DFT results

| formula | symmetry | theory | theoretical band gap [eV] |
|---|---|---|---|
| InAuRb$_2$Br$_6$ | Fm$\bar{3}$m, cubic | SCAN | 0.00 |
| PbZnTe2 | P-6m2 | HSE06 | 0.71 |